We ran Boltzmann equation in r²SCAN+rVV10 on AuZr3S (space group No. 63) and found that its share of the lattice thermal conductivity that is tunnelling between modes at 300 K by the Boltzmann equation in r2SCAN is 5.10 % and its mean width of the phonons, as a share of their frequency, at 300 K by the Boltzmann equation in r2SCAN is 1.78 %.
When In6TeO12 (space group R-3) is calculated with Boltzmann equation in r²SCAN, the share of the lattice thermal conductivity that is tunnelling between modes at 300 K by the Boltzmann equation in r2SCAN is 9.82 %, the ratio of the best direction's lattice thermal conductivity to the worst's at 300 K by the Boltzmann equation in r2SCAN is 1.34, the lattice thermal conductivity in its worst direction at 300 K by the Boltzmann equation in r2SCAN is 4.56 W/(m K), the mean width of the phonons, as a share of their frequency, at 300 K by the Boltzmann equation in r2SCAN is 2.44 % and the mean lattice thermal conductivity in r2SCAN at 300 K is 5.07 W/(m K).
We ran Boltzmann equation in r²SCAN on Ca6N3IBr2 (space group No. 164) and found that its share of the lattice thermal conductivity that is tunnelling between modes at 300 K by the Boltzmann equation in r2SCAN is 4.52 %, its ratio of the best direction's lattice thermal conductivity to the worst's at 300 K by the Boltzmann equation in r2SCAN is 2.16, its lattice thermal conductivity in its worst direction at 300 K by the Boltzmann equation in r2SCAN is 2.46 W/(m K), its mean width of the phonons, as a share of their frequency, at 300 K by the Boltzmann equation in r2SCAN is 2.77 %, its mean lattice thermal conductivity at 300 K by the Boltzmann equation in r2SCAN is 4.36 W/(m K) and its mean lattice thermal conductivity in r2SCAN at 300 K in grains of 20 nm is 2.46 W/(m K).
When 4H-cadmium bromide is calculated with Boltzmann equation in r²SCAN+rVV10, the share of the lattice thermal conductivity that is tunnelling between modes at 300 K by the Boltzmann equation in r2SCAN is 5.92 %, the ratio of the best direction's lattice thermal conductivity to the worst's at 300 K by the Boltzmann equation in r2SCAN is 3.63, the lattice thermal conductivity in its worst direction at 300 K by the Boltzmann equation in r2SCAN is 0.64 W/(m K), the mean width of the phonons, as a share of their frequency, at 300 K by the Boltzmann equation in r2SCAN is 4.44 %, the mean lattice thermal conductivity at 300 K by the Boltzmann equation in r2SCAN is 1.77 W/(m K) and the mean lattice thermal conductivity in r2SCAN with dispersion forces at 300 K in grains of 20 nm is 0.991 W/(m K).
When PtCuSbS3 (space group No. 19) is calculated with Boltzmann equation in r²SCAN, the share of the lattice thermal conductivity that is tunnelling between modes at 300 K by the Boltzmann equation in r2SCAN is 4.82 %, the ratio of the best direction's lattice thermal conductivity to the worst's at 300 K by the Boltzmann equation in r2SCAN is 1.94, the lattice thermal conductivity in its worst direction at 300 K by the Boltzmann equation in r2SCAN is 2.03 W/(m K), the mean width of the phonons, as a share of their frequency, at 300 K by the Boltzmann equation in r2SCAN is 1.44 % and the mean lattice thermal conductivity in r2SCAN at 300 K is 2.74 W/(m K).
We ran Boltzmann equation in r²SCAN on Ba2Hf7O16 (space group R-3) and found that its share of the lattice thermal conductivity that is tunnelling between modes at 300 K by the Boltzmann equation in r2SCAN is 14.21 %, its ratio of the best direction's lattice thermal conductivity to the worst's at 300 K by the Boltzmann equation in r2SCAN is 1.54, its lattice thermal conductivity in its worst direction at 300 K by the Boltzmann equation in r2SCAN is 3.90 W/(m K), its mean width of the phonons, as a share of their frequency, at 300 K by the Boltzmann equation in r2SCAN is 2.67 %, its mean lattice thermal conductivity at 300 K by the Boltzmann equation in r2SCAN is 4.61 W/(m K) and its mean lattice thermal conductivity in r2SCAN at 300 K in grains of 20 nm is 2.27 W/(m K).
When Na2PdC2 (space group P-3m1) is calculated with Boltzmann equation in r²SCAN, the share of the lattice thermal conductivity that is tunnelling between modes at 300 K by the Boltzmann equation in r2SCAN is 4.91 %, the ratio of the lattice thermal conductivity in r2SCAN at 300 K in the best direction to that in the worst is 6.7, the lattice thermal conductivity in r2SCAN at 300 K in the worst direction is 1.97 W/(m K), the mean width of the phonons, as a share of their frequency, in r2SCAN at 300 K is 4.5 % and the mean lattice thermal conductivity at 300 K by the Boltzmann equation in r2SCAN is 5.71 W/(m K).
When SrMg5Sb4 (space group P-3m1) is calculated with Boltzmann equation in r²SCAN+rVV10, the share of the lattice thermal conductivity that is tunnelling between modes at 300 K by the Boltzmann equation in r2SCAN is 11.60 %, the ratio of the lattice thermal conductivity in r2SCAN with dispersion forces at 300 K in the best direction to that in the worst is 1.11, the lattice thermal conductivity in r2SCAN with dispersion forces at 300 K in the worst direction is 1.48 W/(m K), the mean width of the phonons, as a share of their frequency, in r2SCAN with dispersion forces at 300 K is 4.0 % and the mean lattice thermal conductivity at 300 K by the Boltzmann equation in r2SCAN is 1.53 W/(m K).
When TaMg2La3O9 (space group No. 14) is calculated with Boltzmann equation in r²SCAN, the share of the lattice thermal conductivity that is tunnelling between modes at 300 K by the Boltzmann equation in r2SCAN is 24.05 %, the mean width of the phonons, as a share of their frequency, at 300 K by the Boltzmann equation in r2SCAN is 2.71 % and the mean lattice thermal conductivity at 300 K by the Boltzmann equation in r2SCAN is 2.83 W/(m K).
When BaGeS3 (space group No. 14) is calculated with Boltzmann equation in r²SCAN, the share of the lattice thermal conductivity that is tunnelling between modes at 300 K by the Boltzmann equation in r2SCAN is 38.35 %, the ratio of the lattice thermal conductivity in r2SCAN at 300 K in the best direction to that in the worst is 1.16, the lattice thermal conductivity in r2SCAN at 300 K in the worst direction is 0.45 W/(m K), the mean width of the phonons, as a share of their frequency, in r2SCAN at 300 K is 4.7 % and the mean lattice thermal conductivity at 300 K by the Boltzmann equation in r2SCAN is 0.50 W/(m K).
When WHoB4 (space group No. 55) is calculated with Boltzmann equation in r²SCAN, the share of the lattice thermal conductivity that is tunnelling between modes at 300 K by the Boltzmann equation in r2SCAN is 0.72 %, the ratio of the best direction's lattice thermal conductivity to the worst's at 300 K by the Boltzmann equation in r2SCAN is 1.37, the lattice thermal conductivity in its worst direction at 300 K by the Boltzmann equation in r2SCAN is 33.25 W/(m K), the mean width of the phonons, as a share of their frequency, at 300 K by the Boltzmann equation in r2SCAN is 0.35 % and the mean lattice thermal conductivity in r2SCAN at 300 K is 38.8 W/(m K).
We ran Boltzmann equation in r²SCAN+rVV10 on CaBi2Te4 (space group R-3m) and found that its share of the lattice thermal conductivity that is tunnelling between modes at 300 K by the Boltzmann equation in r2SCAN is 4.52 %, its ratio of the best direction's lattice thermal conductivity to the worst's at 300 K by the Boltzmann equation in r2SCAN is 3.31, its lattice thermal conductivity in its worst direction at 300 K by the Boltzmann equation in r2SCAN is 0.84 W/(m K), its mean width of the phonons, as a share of their frequency, at 300 K by the Boltzmann equation in r2SCAN is 1.59 % and its mean lattice thermal conductivity at 300 K by the Boltzmann equation in r2SCAN is 2.12 W/(m K).
When Zn4CsP3 (space group No. 123) is calculated with Boltzmann equation in r²SCAN+rVV10, the share of the lattice thermal conductivity that is tunnelling between modes at 300 K by the Boltzmann equation in r2SCAN is 5.90 %, the ratio of the best direction's lattice thermal conductivity to the worst's at 300 K by the Boltzmann equation in r2SCAN is 2.32, the lattice thermal conductivity in its worst direction at 300 K by the Boltzmann equation in r2SCAN is 1.29 W/(m K), the mean width of the phonons, as a share of their frequency, at 300 K by the Boltzmann equation in r2SCAN is 4.63 % and the mean lattice thermal conductivity at 300 K by the Boltzmann equation in r2SCAN is 2.44 W/(m K).
When Zn2CdMg2S5 (space group No. 119) is calculated with Boltzmann equation in r²SCAN, the share of the lattice thermal conductivity that is tunnelling between modes at 300 K by the Boltzmann equation in r2SCAN is 1.00 %, the ratio of the lattice thermal conductivity in r2SCAN at 300 K in the best direction to that in the worst is 1.71, the lattice thermal conductivity in r2SCAN at 300 K in the worst direction is 6.32 W/(m K), the mean width of the phonons, as a share of their frequency, in r2SCAN at 300 K is 1.4 % and the mean lattice thermal conductivity at 300 K by the Boltzmann equation in r2SCAN is 9.32 W/(m K).
We ran Boltzmann equation in r²SCAN on Cu2CdSiTe2Se2 (space group Fmm2) and found that its share of the lattice thermal conductivity that is tunnelling between modes at 300 K by the Boltzmann equation in r2SCAN is 3.33 %, its ratio of the best direction's lattice thermal conductivity to the worst's at 300 K by the Boltzmann equation in r2SCAN is 1.26, its lattice thermal conductivity in its worst direction at 300 K by the Boltzmann equation in r2SCAN is 2.66 W/(m K), its mean width of the phonons, as a share of their frequency, at 300 K by the Boltzmann equation in r2SCAN is 3.06 % and its mean lattice thermal conductivity at 300 K by the Boltzmann equation in r2SCAN is 3.07 W/(m K).
We ran Boltzmann equation in r²SCAN on SnCdCu2SeS3 (space group No. 8) and found that its share of the lattice thermal conductivity that is tunnelling between modes at 300 K by the Boltzmann equation in r2SCAN is 2.04 %, its ratio of the best direction's lattice thermal conductivity to the worst's at 300 K by the Boltzmann equation in r2SCAN is 1.23, its lattice thermal conductivity in its worst direction at 300 K by the Boltzmann equation in r2SCAN is 4.72 W/(m K), its mean width of the phonons, as a share of their frequency, at 300 K by the Boltzmann equation in r2SCAN is 3.07 % and its mean lattice thermal conductivity in r2SCAN at 300 K is 5.17 W/(m K).